Simulation summary

compound  theory  density [g/cm³]  energy above competing phases [meV/atom]
trilayer nickelate La-438  r2SCAN+U  6.87  122